Calculated properties

BeAg2IBr3 in Cm by rSCAN (remark: doubtful: it includes the strain energy of another functional's geometry) -> mixing energy relative to BeAg2I4 and BeAg2Br4 in the I-42m structure -1.117 meV atom⁻¹